Computed values

Within GGA-PBE, neutral V_Cr in HfTiCrN3 in Imm2 (supercell size: 30 atoms) is found to have a N(E) within ~0.4 eV of EF of 0.318 states/eV per atom, a spin polarization P close to the Fermi level of -10.75 %, a net μ_spin per cell of 8.377 Bohr magnetons and a max. atomic spin moment ms of 2.052 Bohr magnetons. B_C (site 2 of 3) in Ti3NbC4 in Pmmm (25% B-doped) was studied in r2SCAN meta-GGA, where its N(E) within ~0.4 eV of EF equals 0.163 states/eV per atom. Within BLYP, InAlCu2F8 in Immm (remark: doubtful) is found to have a N(E) within ~0.4 eV of EF of 0.253 states/eV per atom and a spin polarization P close to the Fermi level of -28.83 %. Ge3C2S2 in P3 was studied in MS2, where its N(E) within ~0.4 eV of EF equals 0.147 states/eV per atom. Co3S4 in Fd-3m was studied in DFT-LDA, where its N(E) within ~0.4 eV of EF equals 0.558 states/eV per atom. Within r2SCAN+rVV10, Hf substituting for Zr in ZrCl3 in P63/mcm (1 in 6) (remark: doubtful) is found to have a N(E) within ~0.4 eV of EF of 0.222 states/eV per atom. Within r2SCAN meta-GGA, a neutral Ta vacancy (7-fold site) in Ta3B4 in Immm (35-atom cell) is found to have a N(E) within ~0.4 eV of EF of 0.192 states/eV per atom. Within DFT-LDA, O substituting for N (site 2 of 2) in delta-MoN in P63mc (12.5% O) is found to have a N(E) within ~0.4 eV of EF of 0.366 states/eV per atom.